1. amorphous oxide with a metal composition of In:Ga:Zn = 2:3:1, 12 Zn atoms, defect-free, quenched sample 4: r2SCAN meta-GGA (remark: not checked against measurements; a learned potential made the glass) site-averaged Zn 1s binding energy shift ΔE$_B$ neglecting final-state effects for the 9 atoms with a first coordination shell of 4 O, relative to the overall Zn average -0.03 eV, site-averaged Zn 1s binding energy shift ΔE$_B$ neglecting final-state effects for the 3 atoms with a first coordination shell of 5 O, relative to the overall Zn average 0.10 eV
2. amorphous Ga-Zn oxide (Ga:Zn = 1:1), 36 Zn atoms, defect-free, quenched sample 3: r2SCAN meta-GGA (remark: not checked against measurements; a learned potential made the glass) site-averaged Zn 1s binding energy shift ΔE$_B$ neglecting final-state effects for the 31 atoms with a first coordination shell of 4 O, relative to the overall Zn average -0.04 eV, site-averaged Zn 1s binding energy shift ΔE$_B$ neglecting final-state effects for the 3 atoms with a first coordination shell of 5 O, relative to the overall Zn average 0.02 eV